Calculated properties

Formula & Space group & Case & Theory & Remark & Result \\
\hline
L12 Fe₃Ni(1 1 1) & - & 8.0 Å thick film & DFT (PBEsol) & - & average nearest-neighbor distance 2.452 Å; slab thickness between the outermost nuclei 6.151 Å; shortest interatomic contact 2.445 Å \\
silicon phosphide & C2/m, #12 & 2D sheet, 3-layer slab & rVV10 & - & average nearest-neighbor distance 2.292 Å; z_max − z_min of the atomic positions 18.33 Å; mean interlayer distance 6.811 Å \\
CsAuO(1 0 0) & Cmcm, #63 & 8.7 Å thick film & DFT (r2SCAN) & - & average nearest-neighbor distance 2.336 Å; slab thickness between the outermost nuclei 5.728 Å; shortest interatomic contact 2.026 Å \\
IrNiGaBi(1 0 0) & Pmn2₁, #31 & 5.9 Å thick film & DFT (r2SCAN) & - & average nearest-neighbor distance 2.501 Å; slab thickness between the outermost nuclei 4.328 Å; shortest interatomic contact 2.432 Å \\
ordered Hf₀.₂₅Ti₀.₇₅N(0 1 0) & C2/m, #12 & 7.7 Å thick film & DFT (PBE) & - & average nearest-neighbor distance 2.038 Å; slab thickness between the outermost nuclei 6.168 Å; shortest interatomic contact 1.961 Å \\
HfCoNiSi₂(1 0 0) & I-4m2, #119 & 5.6 Å thick film & DFT (PBE) & - & average nearest-neighbor distance 2.336 Å; slab thickness between the outermost nuclei 4.189 Å; shortest interatomic contact 2.192 Å \\
ZrNbZn₂(0 1 0) & Amm2, #38 & 6.3 Å thick film & DFT (PBE) & - & average nearest-neighbor distance 2.627 Å; slab thickness between the outermost nuclei 4.978 Å; shortest interatomic contact 2.476 Å \\
wurtzite mercury telluride(10-10) & - & 4.0 Å thick film & DFT (r2SCAN) & - & average nearest-neighbor distance 2.775 Å; slab thickness between the outermost nuclei 2.073 Å; shortest interatomic contact 2.775 Å \\
InGa₂P₂Sb(11-20) & P3m1, #156 & 6.1 Å thick film & DFT (PBEsol) & - & average nearest-neighbor distance 2.447 Å; slab thickness between the outermost nuclei 5.242 Å; shortest interatomic contact 2.332 Å \\
palladium thiophosphate & P-3m1, #164 & 2D sheet, 1 layer thick & r2SCAN+D3(BJ) & - & average nearest-neighbor distance 2.098 Å; z_max − z_min of the atomic positions 8.660 Å; unit-cell edge length a 6.824 Å \\
SnBi₂Se₂Te₂ & R3m, #160 & 2D sheet, 2-layer slab & rev-vdW-DF2 & - & average nearest-neighbor distance 2.974 Å; z_max − z_min of the atomic positions 24.87 Å; mean interlayer distance 13.77 Å \\
strontium sulfide & - & (001) surface slab, approximately 9 Å thick, with Ba on the outermost Sr sites & DFT-LDA & - & average nearest-neighbor distance 2.954 Å; z_max − z_min of the atomic positions 6.147 Å; distance from a substituent to the closest unsubstituted atom of the slab 2.957 Å \\
HgSnCO(11-20) & R3m, #160 & 14.5 Å thick film & DFT (PBE) & - & average nearest-neighbor distance 2.067 Å; slab thickness between the outermost nuclei 13.81 Å; shortest interatomic contact 1.950 Å \\
ReCoB & - & (100) surface slab, approximately 8 Å thick, with Pt on the outermost Co sites & DFT (PBEsol) & - & average nearest-neighbor distance 2.148 Å; z_max − z_min of the atomic positions 7.902 Å; distance from a substituent to the closest unsubstituted atom of the slab 2.076 Å \\
ZrSiN₂F₂ & - & (010) surface slab, ≈7-Å-thick layer with the outermost F substituted by Cl, indices in the ordered crystal's lattice basis & DFT (PBEsol) & - & average nearest-neighbor distance 1.797 Å; z_max − z_min of the atomic positions 8.370 Å; distance from a substituent to the closest unsubstituted atom of the slab 2.231 Å \\
HfPtSi & Pnma & (010) surface, 5.8 Å film & DFT (PBEsol) & - & average nearest-neighbor distance 2.506 Å; slab thickness between the outermost nuclei 4.203 Å; shortest interatomic contact 2.324 Å \\
NiAs-type VP & P63/mmc & (11-20) surface, 12.4 Å film & DFT (PBEsol) & - & average nearest-neighbor distance 2.324 Å; slab thickness between the outermost nuclei 10.96 Å; shortest interatomic contact 2.244 Å \\
TaW3S8 & Cm & sheet, 2 layers & PBE+D3(BJ) & - & average nearest-neighbor distance 2.412 Å; z_max − z_min of the atomic positions 9.123 Å; mean interlayer distance 5.948 Å \\
Sn2ZnO3 & P21/m & sheet, 2 layers & PBE+D3(BJ) & - & average nearest-neighbor distance 2.098 Å; z_max − z_min of the atomic positions 7.218 Å; mean interlayer distance 4.043 Å \\
IrCoAl₂(1 1 0) & Fm-3m, #225 & 6.2 Å thick film & DFT (PBEsol) & - & average nearest-neighbor distance 2.489 Å; slab thickness between the outermost nuclei 4.280 Å; shortest interatomic contact 2.442 Å \\
ThGeTe(1 0 0) & I4/mmm, #139 & 4.2 Å thick film & DFT (r2SCAN) & - & average nearest-neighbor distance 2.924 Å; slab thickness between the outermost nuclei 3.831 Å; shortest interatomic contact 2.726 Å \\
1T-HfS2 & P-3m1 & sheet, 4 layers & PBE+D3(BJ) & - & average nearest-neighbor distance 2.543 Å; z_max − z_min of the atomic positions 20.20 Å; mean interlayer distance 5.760 Å \\
HfSi2 & - & (001) film, about 9 Å thick, with Zr for the outermost Hf & DFT (PBEsol) & - & average nearest-neighbor distance 2.521 Å; z_max − z_min of the atomic positions 7.504 Å; distance from a substituent to the closest unsubstituted atom of the slab 2.644 Å \\
FeCoTe2 & Imm2 & (100) surface, 7.9 Å film & DFT (PBEsol) & - & average nearest-neighbor distance 2.435 Å; slab thickness between the outermost nuclei 6.320 Å; shortest interatomic contact 2.311 Å \\
magnesium metasilicate(1 0 0) & C2/m, #12 & 20.8 Å thick film & DFT (PBE) & - & average nearest-neighbor distance 1.786 Å; slab thickness between the outermost nuclei 19.73 Å; shortest interatomic contact 1.630 Å \\
Mn₃Ge(1 1 1) & Pm-3m, #221 & 10.4 Å thick film & DFT (PBEsol) & - & average nearest-neighbor distance 2.476 Å; slab thickness between the outermost nuclei 8.618 Å; shortest interatomic contact 2.451 Å \\
NiGe & - & (001) film, about 12 Å thick, with Si for the outermost Ge & DFT (PBEsol) & - & average nearest-neighbor distance 2.300 Å; z_max − z_min of the atomic positions 9.630 Å; distance from a substituent to the closest unsubstituted atom of the slab 2.214 Å \\
IrCo & R-3m & (11-20) surface, 4.0 Å film & DFT (PBE) & not the ground state & average nearest-neighbor distance 2.447 Å; slab thickness between the outermost nuclei 2.470 Å; shortest interatomic contact 2.331 Å \\
FeSi-type osmium monosilicide(0 0 1) & P2₁3, #198 & 7.2 Å thick film & DFT (PBE) & - & average nearest-neighbor distance 2.394 Å; slab thickness between the outermost nuclei 5.607 Å; shortest interatomic contact 2.347 Å \\
Hf3TaS3Se5 & Pm & sheet, 1 layer & PBE+D3(BJ) & - & average nearest-neighbor distance 2.564 Å; z_max − z_min of the atomic positions 3.319 Å; unit-cell edge length a 3.608 Å; b 12.51 Å \\
KLaC2O6 & Pmn21 & (100) surface, 5.1 Å film & DFT (PBEsol) & - & average nearest-neighbor distance 1.514 Å; slab thickness between the outermost nuclei 4.573 Å; shortest interatomic contact 1.234 Å \\
I-copper tungsten sulfide & I-42m, #121 & 2D sheet, 2-layer slab & PBE+D3(BJ) & - & average nearest-neighbor distance 2.261 Å; z_max − z_min of the atomic positions 7.570 Å; mean interlayer distance 4.958 Å \\